| formula | symmetry | method | result |
|---|---|---|---|
| Na3ScCr2S6 | C2/m | r²SCAN | Bader volume averaged over Na sites 8.9 Å^3; Bader volume averaged over Sc sites 9.9 Å^3; Bader volume averaged over Cr sites 9.9 Å^3; Bader volume averaged over S sites 27.7 Å^3 |
| tetragonal Ba₂CuGe₃Pt₄ | P4̄m2, No. 115 | r²SCAN | interband contribution to ε2 at 0.5 eV 68; interband contribution to ε2 at 0.75 eV 37; interband contribution to ε2 at 1 eV 20; interband contribution to ε2 at 1.25 eV 18; interband contribution to ε2 at 1.5 eV 18; interband contribution to ε2 at 2 eV 11 |
| AgPdRhF6 | P42nm | r²SCAN | average spin moment per Pd atom including induced moments 2 μ_B |
| triclinic AlO₈W₃ | P1̄, No. 2 | r2SCAN+U | second-order elastic constant C11 336 GPa; second-order elastic constant C12 146 GPa; second-order elastic constant C13 168 GPa; second-order elastic constant C22 397 GPa; second-order elastic constant C23 195 GPa; second-order elastic constant C33 307 GPa |
| tetragonal Mn₃NbV₂ | P4/mmm, No. 123 | r²SCAN | niobium 4d density of states at the Fermi energy per eV per niobium atom 0.47; vanadium 3d density of states at the Fermi energy per eV per vanadium atom 0.38; manganese 3d density of states at the Fermi energy per eV per manganese atom 0.28 |
| monoclinic K₃NpSe₆V₂ | C2/m, No. 12 | r2SCAN+rVV10 | D(EF) 0.61 per eV per atom |
| monoclinic BaSe₆Zr₃ | P2₁/m, No. 11 | r2SCAN+rVV10 | volume per atom 25.6 A^3/atom |
| trigonal AgF₆GeNa | P3̄1c, No. 163 | r²SCAN | energy spacing of the two uppermost valence bands 0.00 eV |
| rhombohedral Mg₄Sc | R3̄m, No. 166 | r²SCAN | volume per atom 23.3 A^3/atom |
| tetragonal Ba₂O₈Ti₃Y | P4/mmm, No. 123 | r2SCAN+U | second-order elastic constant C11 313 GPa; second-order elastic constant C12 162 GPa; second-order elastic constant C13 58.9 GPa; second-order elastic constant C33 175 GPa; second-order elastic constant C44 58.2 GPa; second-order elastic constant C66 109 GPa |
| cubic F₆HgNiRb₂ | Fm3̄m, No. 225 | r2SCAN+U | heat of formation -2.42 eV per atom |
| tetragonal AsSi₂Ti₅ | I4/mcm, No. 140 | r²SCAN | arsenic 4p occupation number per atom 3.9; occupied As 4p band center relative to the Fermi level -3.93 eV |
| monoclinic Br₄HfI₂In₂ | C2/m, No. 12 | r2SCAN+rVV10 | volume per atom 34.0 A^3/atom |
| La2Co5Zn5 | Pmmm | r²SCAN | plasma energy 2.41 eV; √⟨v_F²⟩ 2.57 ×10⁵ m/s; figure of merit ρ0λ 23.9 ×10⁻¹⁶ Ω m²; plasma frequency along the direction where it is lowest 1.90 eV; Drude plasma energy (maximum over directions) 3.03 eV; resistivity × MFP along the best axis 14.7 ×10⁻¹⁶ Ω m² |
| monoclinic Cl₄I₂Tl₂Zr | C2/m, No. 12 | r2SCAN+rVV10 | density-of-states mass of conduction electrons 3.4 m0; conduction-band effective DOS at 300 K 1.6e+20 per cm³; energy distance from the lowest conduction band to the next 0.01 eV; hole effective mass 0.99 m0; valence band DOS mass 2.1 m0; effective density of states for holes at T = 300 K 7.9e+19 per cm³ |
| CaAgAl3 | Cmcm | r²SCAN | second-order elastic constant C44 38.0 GPa; second-order elastic constant C55 36.9 GPa; second-order elastic constant C66 41.7 GPa |